First-principles data

| Crystal | Space group | Case | measured | Method | Remark | Result |
|---|---|---|---|---|---|---|
| Al4TeSeS2 | P3m1 | - | - | HSE06 | - | calculated bandgap energy 1.01 eV |
| NbSe2 (niobium diselenide) | - | ultrathin sheet | - | LDA | - | work function Φ 5.78 eV |
| zinc-blende ZnS | F-43m | - | electronic permittivity 5.1 (zinc blende), refractive index 2.368 (β, cubic, single crystal, at 589 nm); ZnS (wurtzite, P63mc): size of the birefringence 0.004 (single crystal, at 1400 nm) | PBE | - | average high-frequency dielectric constant 5.923; zero-frequency electronic refractive index (directional average) 2.434; linear birefringence (e-ray index minus o-ray index) 0.000 |
| ordered AlP0.5As0.5 | R3m | - | - | PET-OMAD-S (machine-learned potential) | - | bulk modulus B_0 76 GPa |
| Ca2ScAsO6 | I4/m | - | - | PBEsol | - | ΔE_f -2.74 eV/atom |
| Sc5N3P2 | R-3m | - | - | PET-OMat-S (machine-learned potential) | - | V/N 14.0 A^3/atom |
| Pt4B3 (platinum boride) | C2/c | - | - | PET-OMat-S (machine-learned potential) | without LO-TO splitting | highest-frequency Γ mode without LO–TO splitting 668 1/cm |
| ordered Ga0.75Al0.25N | P3m1 | uniaxial strain ∥ [0001]: -0.75% | - | PBE | - | static dielectric constant 10.2 |